Computed values

1. MgRh$_5$Al$_4$ (P4/mmm): DFT (r2SCAN) L* 76, CIELAB red-green coordinate a* 1, b* value 3, CIELAB chroma 3
2. CaLaMg$_2$Au$_4$ (P4/mmm): DFT (r2SCAN) L* 83, CIELAB red-green coordinate a* 3, b* value 9, CIELAB chroma 10
3. LaRhPdIn (P$\bar{6}$m2): DFT (r2SCAN) L* 76, CIELAB red-green coordinate a* 1, b* value -1, CIELAB chroma 2
4. Y2PdGe3 (P6/mmm): DFT (r2SCAN) L* 77, CIELAB red-green coordinate a* 0.00, b* value 3, CIELAB chroma 3
5. ScAuSb$_2$ (Cm): DFT (r2SCAN) L* 81, CIELAB red-green coordinate a* 1, b* value 6, CIELAB chroma 7
6. Pt$_3$O$_4$ (Pm$\bar{3}$n): DFT (r2SCAN) L* 61, CIELAB red-green coordinate a* -17, b* value -4, CIELAB chroma 17
7. La$_3$MgO (Pmmm): r²SCAN+rVV10 L* 83, CIELAB red-green coordinate a* -2, b* value 7, CIELAB chroma 7
8. TaNi$_9$Si$_2$ (P4/mmm): DFT (r2SCAN) L* 82, CIELAB red-green coordinate a* 1, b* value 4, CIELAB chroma 5